Calculated properties

DD-PBE0 gives S substituting for O (site 1 of 3) in titanite-type CaGe2O5 (C2/c) (1 in 20) a calculated widest band gap in the vicinity of the Fermi level of 4.065 eV and a calculated E_gap (HOMO-LUMO) of 4.065 eV.

DFT-PBEsol gives the (100) surface of Ag2AlBSe4 (I-4) (14.4 Å film) a surface energy σ of 0.61 J/m^2.